DFT results

## LaCuZn3 [Cmcm, #63]
r²SCAN results
electrons per atom (filled shells, Zn 3d): 10
band centre from the Fermi level (filled shells, Zn 3d): -7.36 eV

## Fe3Cr2Sb(PO4)6 [P1, #1]
r2SCAN+U results
electrons per atom (filled shells, Sb 5p): 1.1
band centre from the valence band top (filled shells, Sb 5p): -9.53 eV
electrons per atom (filled shells, P 3p): 1.0
band centre from the valence band top (filled shells, P 3p): -7.57 eV
electrons per atom (filled shells, O 2p): 5.0
band centre from the valence band top (filled shells, O 2p): -5.39 eV

## C16H10ClNO2 [P-1, #2]
r2SCAN+rVV10 results
electrons per atom (filled shells, N 2p): 3.6
band centre from the valence band top (filled shells, N 2p): -5.78 eV
electrons per atom (filled shells, Cl 3p): 5.0
band centre from the valence band top (filled shells, Cl 3p): -3.43 eV

## YTi2Ga2 [I4/mmm, #139]
r²SCAN results
electrons per atom (filled shells, Y 4d): 2.0
band centre from the Fermi level (filled shells, Y 4d): -1.72 eV
electrons per atom (filled shells, Ti 3d): 2.8
band centre from the Fermi level (filled shells, Ti 3d): -1.19 eV
electrons per atom (filled shells, Ga 4s): 1.1
band centre from the Fermi level (filled shells, Ga 4s): -6.58 eV

## Hf2Mn2In [Cmmm, #65]
r²SCAN results
electrons per atom (filled shells, In 5p): 2.5
band centre from the Fermi level (filled shells, In 5p): -2.96 eV

## Pd3Au2In3 [P63/mcm, #193]
r²SCAN results
electrons per atom (filled shells, In 5p): 2.0
band centre from the Fermi level (filled shells, In 5p): -3.44 eV

## Na4PbSi2Se6 [C2, #5]
r2SCAN+rVV10 results
electrons per atom (filled shells, Pb 6s): 2.0
band centre from the valence band top (filled shells, Pb 6s): -7.04 eV
electrons per atom (filled shells, Pb 6p): 1.6
electrons per atom (filled shells, Si 3p): 2.4
electrons per atom (filled shells, Se 4p): 4.8
band centre from the valence band top (filled shells, Se 4p): -2.17 eV

## Y6Si2Te3Se [C2/m, #12]
r2SCAN+rVV10 results
electrons per atom (filled shells, Te 5p): 4.6
band centre from the Fermi level (filled shells, Te 5p): -3.98 eV
electrons per atom (filled shells, Se 4p): 4.6
band centre from the Fermi level (filled shells, Se 4p): -4.88 eV

## Zr6IrZn5 [Cmmm, #65]
r²SCAN results
electrons per atom (filled shells, Zr 4d): 3.4
band centre from the Fermi level (filled shells, Zr 4d): -2.23 eV
electrons per atom (filled shells, Ir 5d): 7.9
band centre from the Fermi level (filled shells, Ir 5d): -3.61 eV
electrons per atom (filled shells, Zn 3d): 9.9
band centre from the Fermi level (filled shells, Zn 3d): -7.64 eV

## KTaI3Cl3 [R3m, #160]
r2SCAN+rVV10 results
electrons per atom (filled shells, K 3p): 6.0
band centre from the valence band top (filled shells, K 3p): -13.51 eV
electrons per atom (filled shells, Ta 5d): 3.4
electrons per atom (filled shells, I 5p): 5.3
band centre from the valence band top (filled shells, I 5p): -1.55 eV
electrons per atom (filled shells, Cl 3p): 5.4

## ordered Ag3In0.8Al0.2 [P4/mmm, #123]
r²SCAN results
electrons per atom (filled shells, Al 3p): 2.6
band centre from the Fermi level (filled shells, Al 3p): -3.47 eV

## Ba2Rh4Ge5 [Cmcm]
r²SCAN results
electrons per atom (filled shells, Ge 4p): 2.9
band centre from the Fermi level (filled shells, Ge 4p): -3.21 eV

## 1T-platinum disulfide [P-3m1, #164]
r2SCAN+rVV10 results
electrons per atom (filled shells, Pt 5d): 8.2
band centre from the valence band top (filled shells, Pt 5d): -4.35 eV
electrons per atom (filled shells, S 3p): 4.4
band centre from the valence band top (filled shells, S 3p): -3.78 eV

## 6H-Ba3Cr2MoO9
r2SCAN+U results
electrons per atom (filled shells, O 2p): 5.1
band centre from the valence band top (filled shells, O 2p): -3.05 eV

## SrCu2P2 [I4/mmm]
r²SCAN results
electrons per atom (filled shells, Cu 3d): 9.7
band centre from the Fermi level (filled shells, Cu 3d): -3.84 eV
electrons per atom (filled shells, P 3p): 4.2
band centre from the Fermi level (filled shells, P 3p): -4.49 eV

## 2H-tungsten ditelluride
r2SCAN+rVV10 results
electrons per atom (filled shells, W 5d): 5.2
band centre from the valence band top (filled shells, W 5d): -2.49 eV
electrons per atom (filled shells, Te 5s): 1.8
band centre from the valence band top (filled shells, Te 5s): -11.46 eV
electrons per atom (filled shells, Te 5p): 4.1
band centre from the valence band top (filled shells, Te 5p): -3.30 eV

## Y6RuIr5 [Immm]
r²SCAN results
electrons per atom (filled shells, Y 4d): 2.1
band centre from the Fermi level (filled shells, Y 4d): -2.62 eV
electrons per atom (filled shells, Ru 4d): 7.5
band centre from the Fermi level (filled shells, Ru 4d): -1.64 eV
electrons per atom (filled shells, Ir 5d): 8.1
band centre from the Fermi level (filled shells, Ir 5d): -2.48 eV

## LaAg2Zn2 [I4/mmm]
r²SCAN results
electrons per atom (filled shells, Zn 3d): 10
band centre from the Fermi level (filled shells, Zn 3d): -7.47 eV

## Ca4O3(OH)2 [P-3m1, #164]
r2SCAN+rVV10 results
electrons per atom (filled shells, O 2p): 5.3
band centre from the valence band top (filled shells, O 2p): -1.31 eV
electrons per atom (filled shells, H 1s): 0.3
band centre from the valence band top (filled shells, H 1s): -5.41 eV

## Co2Ti3W(PO4)6 [R3, #146]
r2SCAN+U results
electrons per atom (filled shells, P 3p): 1.0
band centre from the valence band top (filled shells, P 3p): -7.63 eV
electrons per atom (filled shells, O 2p): 5.0
band centre from the valence band top (filled shells, O 2p): -5.40 eV

## Ba3Ge4 [Cmmm, #65]
r²SCAN results
electrons per atom (filled shells, Ba 5p): 6.0
band centre from the valence band top (filled shells, Ba 5p): -13.98 eV
electrons per atom (filled shells, Ge 4s): 1.6
band centre from the valence band top (filled shells, Ge 4s): -7.99 eV
electrons per atom (filled shells, Ge 4p): 3.3
band centre from the valence band top (filled shells, Ge 4p): -2.31 eV

## C7H7Br2N [P21/c, #14]
r2SCAN+rVV10 results
electrons per atom (filled shells, C 2p): 2.8
band centre from the valence band top (filled shells, C 2p): -4.55 eV
electrons per atom (filled shells, H 1s): 0.7
band centre from the valence band top (filled shells, H 1s): -5.42 eV
electrons per atom (filled shells, N 2p): 3.6
band centre from the valence band top (filled shells, N 2p): -3.01 eV

## Cs2Ga6Ge3Te14 [P-3m1, #164]
r2SCAN+rVV10 results
electrons per atom (filled shells, Cs 5p): 6.0
band centre from the valence band top (filled shells, Cs 5p): -8.58 eV
electrons per atom (filled shells, Ga 4s): 1.1
band centre from the valence band top (filled shells, Ga 4s): -7.01 eV
electrons per atom (filled shells, Ga 4p): 1.9
electrons per atom (filled shells, Ge 4s): 1.6

## Hf2AuGa2 [P4/mbm]
r²SCAN results
electrons per atom (filled shells, Hf 5d): 3.1
band centre from the Fermi level (filled shells, Hf 5d): -2.45 eV
electrons per atom (filled shells, Au 5d): 9.4
band centre from the Fermi level (filled shells, Au 5d): -5.70 eV
electrons per atom (filled shells, Ga 4s): 1.1
band centre from the Fermi level (filled shells, Ga 4s): -7.67 eV